First-principles data

[G0W0@r2SCAN (with r2SCAN's spin-orbit coupling added)] rubidium magnesium hydride Rb3Mg2H7 (I4/mmm): theoretical lowest direct energy gap at the G0W0 level including spin–orbit interaction = 6.16 eV, theoretical offset of the smallest direct gap above the band gap in G0W0 with SOC = 0.32 eV
[r²SCAN] ZrCu4In (F-43m): mean atomic volume = 14.6 Å3/atom